Task: estimate the r2SCAN result for Au4 Rh1 Sc1 (#12).
Answer: CIELAB lightness L* 78, CIE a* 1, b* value 2 and C* 3

Task: estimate the r2SCAN result for Hf5 Sc1 Zr2 (#42).
Answer: CIELAB lightness L* 81, CIE a* -4, b* value 1 and C* 4

Task: estimate the r2SCAN result for PtCuAl3 (P21/m).
Answer: CIELAB lightness L* 78, CIE a* 2, b* value -1 and C* 2

Task: estimate the r2SCAN result for As1 Ni2 (#36).
Answer: CIELAB lightness L* 80, CIE a* -3, b* value 9 and C* 9

Q: What does r2SCAN give for Ho1 Pd1 Sn1 (#62)?
A: The CIELAB lightness L* is 72, the CIE a* is 4, the b* value is 8 and the C* is 8.

Task: estimate the r2SCAN result for Al2 Hf2 Zn1 (#12).
Answer: CIELAB lightness L* 76, CIE a* -1, b* value 6 and C* 6

Q: What does r2SCAN give for Ti5C4N (R-3m)?
A: The CIELAB lightness L* is 74, the CIE a* is -1, the b* value is 2 and the C* is 2.

Q: What does r2SCAN give for Al1 Sc1 Zr1 (#129)?
A: The CIELAB lightness L* is 78, the CIE a* is -1, the b* value is 5 and the C* is 5.

Q: What does r2SCAN give for Au2 La1 Pd1 (#63)?
A: The CIELAB lightness L* is 75, the CIE a* is 2, the b* value is 1 and the C* is 2.

Q: What does r2SCAN give for Mg14 Ni1 Y1 (#38)?
A: The CIELAB lightness L* is 92, the CIE a* is 1, the b* value is 0.00 and the C* is 1.

Q: What does r2SCAN give for PrAsSe (P4/nmm)?
A: The CIELAB lightness L* is 65, the CIE a* is 19, the b* value is 21 and the C* is 28.

Q: What does r2SCAN give for Ca1 Ga4 Mg1 (#187)?
A: The CIELAB lightness L* is 86, the CIE a* is -3, the b* value is 0.00 and the C* is 3.